Simulation summary

| Formula | Symmetry | Theory | Result |
|---|---|---|---|
| monoclinic Ir₅CuGa₆ | P2/m, no. 10 | DFT (r2SCAN) | average Bader charge of Ir -0.94 e; average Bader charge of Cu 0.07 e; average Bader charge of Ga 0.77 e |
| monoclinic Hf₃Ni₃PdAs₄ | Pm, no. 6 | DFT (r2SCAN) | average Bader charge of Hf 1.67 e; average Bader charge of Ni -0.18 e; average Bader charge of Pd -0.51 e; average Bader charge of As -0.99 e |
| monoclinic Cs₃KTh₂S₆ | C2/m, no. 12 | r²SCAN+rVV10 | average Bader charge of Cs 0.79 e; average Bader charge of K 0.80 e; average Bader charge of Th 2.36 e; average Bader charge of S -1.32 e |
| tetragonal DyIrSi₃ | I4mm, no. 107 | DFT (r2SCAN) | average Bader charge of Dy 1.69 e; average Bader charge of Ir -2.72 e; average Bader charge of Si 0.34 e |
| tetragonal Sr₂Ga₃Al₄Sn | P-4m2, no. 115 | DFT (r2SCAN) | average Bader charge of Sr 1.37 e; average Bader charge of Ga -1.57 e; average Bader charge of Al 0.84 e; average Bader charge of Sn -1.40 e |
| La3Pd6Ag2 | Im-3m | DFT (r2SCAN) | average Bader charge of La 1.36 e; average Bader charge of Pd -0.54 e; average Bader charge of Ag -0.34 e |
| hexagonal Sc₃Cu₃Ge₂Si | P-62m, no. 189 | DFT (r2SCAN) | average Bader charge of Sc 1.55 e; average Bader charge of Cu -0.32 e; average Bader charge of Ge -1.43 e; average Bader charge of Si -0.83 e |
| orthorhombic Mo₂IrPt | Pmmm, no. 47 | DFT (r2SCAN) | average Bader charge of Mo 0.84 e; average Bader charge of Ir -0.81 e; average Bader charge of Pt -0.87 e |